DFT results

* monoclinic Cl8 Fe2 Fr1 Na1 (C2/m, monoclinic): r²SCAN+U+rVV10 ΔHf -1.4 eV per atom